Calculated properties

## bond cleavage in NH3* yielding NH2* and H* on the (10-15) facet of Ru after preadsorption of 1.8 C5H4Et per nm², lateral cell area: 1.69 nm²
harmonic transition-state theory on RPBE//rev-vdW-DF2 results
decadic logarithm of the forward rate coefficient in s⁻¹ at 200 °C: 4.5
decadic logarithm of the forward rate coefficient in s⁻¹ at 300 °C: 6.0
decadic logarithm of the forward rate coefficient in s⁻¹ at 400 °C: 7.0
lg(k_rev/s⁻¹) at 300 °C, site-normalised, unit coverages: -1.6

## reaction CO* → C* + O* on Al-terminated D023-ZrAl3(110)
harmonic transition-state theory on rev-vdW-DF2 results
remark: this method missed its lab check on barriers; no saddle was found on the path
decadic logarithm of the forward rate coefficient in s⁻¹ at 200 °C: 8.4
decadic logarithm of the forward rate coefficient in s⁻¹ at 300 °C: 9.1
decadic logarithm of the forward rate coefficient in s⁻¹ at 400 °C: 9.6
lg(k_rev/s⁻¹) at 300 °C, site-normalised, unit coverages: -3.6
log10 of the reactive uptake coefficient per gas-surface collision at T = 300 °C: 0.0

## cleavage of Ni(CH2CHCH2)2* into Ni(CH2CHCH2)* and CH2CHCH2* on δ-Ni2Si(100) terminated by Ni (axis convention b < a < c)
harmonic transition-state theory on optB88-vdW//rev-vdW-DF2 results
remark: the same calculation in rev-vdW-DF2 missed its lab check on barriers
decadic logarithm of the forward rate coefficient in s⁻¹ at 200 °C: 9.4
decadic logarithm of the forward rate coefficient in s⁻¹ at 300 °C: 10.1
decadic logarithm of the forward rate coefficient in s⁻¹ at 400 °C: 10.5

## Mo(N(CH3)2)4* -> Mo(CH3NCH2)(N(CH3)2)3* + H* on Mo(110) with 5.7×10¹⁴ CH3 cm⁻² preadsorbed, lateral cell area: 1.75 nm²
harmonic transition-state theory on optB88-vdW//rev-vdW-DF2 results
remark: the same calculation in rev-vdW-DF2 missed its lab check on clean surfaces' barriers; may be too fast, as any rise to the separated fragments isn't counted
decadic logarithm of the forward rate coefficient in s⁻¹ at 200 °C: 9.5
decadic logarithm of the forward rate coefficient in s⁻¹ at 300 °C: 10.0
decadic logarithm of the forward rate coefficient in s⁻¹ at 400 °C: 10.4

## reaction Al(N(CH3)2)(iPr-amd)* → Al(iPr-amd)* + N(CH3)2* on Al/Cu-terminated η2-CuAl(001) (axes b < c < a), iPr-amd: N,N'-diisopropylacetamidinate
harmonic transition-state theory on r2SCAN+rVV10//rev-vdW-DF2 results
remark: the same calculation in rev-vdW-DF2 missed its lab check on barriers
decadic logarithm of the forward rate coefficient in s⁻¹ at 200 °C: 0.7
decadic logarithm of the forward rate coefficient in s⁻¹ at 300 °C: 3.1
decadic logarithm of the forward rate coefficient in s⁻¹ at 400 °C: 4.7
lg(k_rev/s⁻¹) at 300 °C, site-normalised, unit coverages: 9.3

## SiH3N(CH3)2* dissociation to N(CH3)2* and SiH3* on the Si-terminated Mo3Si(110) surface at a precoverage of 5.9 I nm⁻², lateral cell area: 1.35 nm²
harmonic transition-state theory on RPBE//rev-vdW-DF2 results
remark: the layer rearranges into a higher form than its reference, and a lower one may exist; may be too fast, as any rise to the separated fragments isn't counted; the reactant is unbound in this method, so this means little
decadic logarithm of the forward rate coefficient in s⁻¹ at 200 °C: -28.0
decadic logarithm of the forward rate coefficient in s⁻¹ at 300 °C: -21.4
decadic logarithm of the forward rate coefficient in s⁻¹ at 400 °C: -16.8

## the reaction AlCpI* → AlI* + (Cp)* on Al-terminated NiAl(100)
harmonic transition-state theory on r2SCAN+rVV10//rev-vdW-DF2 results
remark: the same calculation in rev-vdW-DF2 missed its lab check on barriers; an adsorbate's ring lies on the surface, and has nearly left its metal; the barrier may be far too high, as the path may not begin at the reactant's lowest pose; further bonds break past the saddle
decadic logarithm of the forward rate coefficient in s⁻¹ at 200 °C: 5.9
decadic logarithm of the forward rate coefficient in s⁻¹ at 300 °C: 7.2
decadic logarithm of the forward rate coefficient in s⁻¹ at 400 °C: 8.1

## reaction Al(C2H5)(dmap)* → Al(C2H5)* + dmap* on Al/Cu-terminated θ-CuAl2(101), dmap: 1-dimethylamino-2-propoxide
harmonic transition-state theory on RPBE//rev-vdW-DF2 results
decadic logarithm of the forward rate coefficient in s⁻¹ at 200 °C: 1.2
decadic logarithm of the forward rate coefficient in s⁻¹ at 300 °C: 3.4
decadic logarithm of the forward rate coefficient in s⁻¹ at 400 °C: 5.0
lg(k_rev/s⁻¹) at 300 °C, site-normalised, unit coverages: 6.7